DFT results

Nb3N2 (R-3c), temperature: 300, mass of: N, mass: 42.0; Boltzmann equation in r2SCAN, with N's mass set to 42 (remark: without scattering by electrons; metallic, and in good metals electrons carry most of the heat; the lattice part leaves out scattering by electrons, so may be too high); b-axis lattice thermal conductivity at 300 K (BTE, r2SCAN) with the atomic mass of one element changed 29.77 W/m·K; r²SCAN Boltzmann transport lattice thermal conductivity κ_lat along c at 300 K with an artificial mass for one element 30.24 W/m·K
Nb5Co (Cmmm); r2SCAN+rVV10; ρ_calc 8.67 g/cc; formation energy ΔEcp relative to the most competing phases 52 meV per atom; atomization energy per atom 6.47 eV atom⁻¹; density of states at the Fermi energy 0.88 per eV per atom
MgCrVO4 (Imma); r2SCAN+U, with HSE06's ε∞; highest zone-centre phonon wavenumber with the longitudinal-optical (LO) correction 742 cm-1; greatest of the three principal refractive indices 2.05
Ca₂Ge₃O₈ (C2/m); Boltzmann equation in r2SCAN+U; relative contribution of phonon coherences to the lattice thermal conductivity at 300 K (BTE, r2SCAN+U) 6.37 %; ratio of maximum to minimum directional lattice thermal conductivity at 300 K from the Boltzmann transport equation with r2SCAN+U 1.67; lowest directional κL at 300 K (r2SCAN+U, phonon BTE) 6.05 W/m·K; mean fractional linewidth ⟨Γ/ω⟩ at T = 300 K from the r2SCAN+U phonon Boltzmann equation 2.53 %; κl,avg (300 K, phonon BTE, r2SCAN+U) 7.62 W/m·K; κl,avg at T = 300 K and grain size d = 50 nm from r²SCAN+U 4.1 W/m·K
CoPtAsO₆ (P312); r2SCAN+U; B0 253 GPa
Ho4MgS7 (C2/m); BSE on r2SCAN; linear dichroism in S K-edge XAS 0.07 Mb; Bethe-Salpeter exciton binding energy Eb of the first S 1s absorption peak -4.3 eV
MgTe (F-43m), temperature: 300; Boltzmann equation in PBEsol; isotropic average of κph at T = 300 K from the Peierls-Boltzmann equation at the PBEsol level 10.73 W/m·K; phonon thermal conductivity κph in the direction where it is lowest, from the Boltzmann equation with the PBEsol functional at 300 K 10.73 W/m·K; lattice thermal conductivity anisotropy κ_max/κ_min at 300 K (PBEsol, BTE) 1.00; phonon ⟨Γ/ω⟩ at 300 K (PBEsol, BTE) 1.20 %; fraction of lattice thermal conductivity due to wave-like tunneling at 300 K from the Boltzmann transport equation with PBEsol 1.00 %
RuTa2O7F (Cmmm), (010) surface; r2SCAN; surface energy γ 0.95 J/m^2
Ba₃SrMo₄O₁₆ (P4̄), temperature: 900, bands: hse06, carriers: electrons, doping: 19; phonons at Γ and the response to a field (r2SCAN+U); AMSET input static dielectric constant ε0 9.6; effective polar phonon energy 37 meV
HfZr2Ni (Cmcm); r2SCAN, with independent particles; optical constant k of the film at 365 nm 2.81; film refractive index at 365 nm 2.22
Al₂SbP (I4̄2d), gap: own, wavelength: 589, thickness: 500; r2SCAN with independent particles and r2SCANh's gap; spread in the absorption edge across light polarizations 0.03 eV; absorption coefficient at 589 nm 0.00 per μm; theoretical maximum solar cell efficiency for a film 500 nm thick 3.5 %; ε∞ (IPA) 8.60
SrNi₃S₃ (P6₃/m); r2SCAN+rVV10; B0 74 GPa
La2SbN (P4/nmm); HSE06; calculated min. direct gap 0.13 eV
RbAuS₃ (C2/c), (011) slab; r2SCAN+rVV10; surface energy γ 0.28 J/m^2
CaRh₃Ge₇ (R3̄c), (101̄0) slab; r2SCAN+rVV10; work function φ 4.41 eV
Ba2Ti11O24 (P1); r2SCAN+rVV10; calculated E_gap 3.17 eV
Ni₃GeS (Pnma); r2SCAN+rVV10 (remark: the magnetic order is undecided); magnetization M 0.07 Bohr magnetons per atom
Fe₄Ni₃ (P1̄), (021̄) slab; r2SCAN; work function φ 4.90 eV
Y₂MgGa₂ (P4/mbm); PBEsol; magnetization M 0.00 Bohr magnetons per atom
Y₂Rh₃Ga₉ (Cmcm); r2SCAN; maximum zone-center phonon frequency without the nonanalytic correction 244 cm-1; min. optical phonon freq. 81 cm-1; frequency ω for in-phase motion of yttrium and its periodic copies 153.4 cm-1
Pb3(BO3)2 (P-1); r2SCAN with independent particles and HSE06's gap, at 589 nm; birefringence at 589 nm (if below the direct band gap) 0.224; n at 589 nm (for ħω < direct Eg) 2.14
ZrTi₂N₄ (Cmcm), (130) slab; r2SCAN; surface energy γ 1.58 J/m^2
Ba₃Al₃Si₂ (Cmcm); r2SCAN; E_form -0.39 eV atom⁻¹
SrZn₂O₃ (Cmc2₁), temperature: 300; Boltzmann equation in r2SCAN; lattice thermal conductivity (κxx + κyy + κzz)/3 at 300 K in r2SCAN 4.37 W/m·K; worst-direction phonon thermal conductivity kph at 300 K (Boltzmann transport, r2SCAN) 3.42 W/m·K; anisotropy factor κ_lat(max)/κ_lat(min) at T = 300 K from the BTE with the r2SCAN meta-GGA 1.51; mean relative phonon linewidth at 300 K (BTE, r2SCAN) 2.36 %; relative coherence contribution to the lattice thermal conductivity at 300 K (BTE, r2SCAN) 5.83 %